Calculated properties

With DFT-LDA, we obtain for a (010)-oriented surface of platinum palladium germanide PtPdGe2 in Pmn2_1 (11.4 Å thick film) an electron work function of 4.90 eV.
With DFT-LDA, we obtain for a (11-20)-oriented surface of cadmium zinc oxide CdZnO2 in P3m1 (8.4 Å thick film) (remark: doubtful: it includes the strain energy of another functional's geometry) a specific surface energy of 0.91 J m-2.